- OsO2BrCl (Fmm2): vdW-DF-cx (remark: doubtful: it includes the strain energy of another functional's geometry) energy of mixing from OsO2Cl2 and OsO2Br2 in the I4/mmm structure 0.694 meV/atom
- orthorhombic Br5 Cl1 O6 Os3 (Fmm2): r²SCAN+D3(BJ) energy of mixing from OsO2Cl2 and OsO2Br2 in the I4/mmm structure 0.156 meV/atom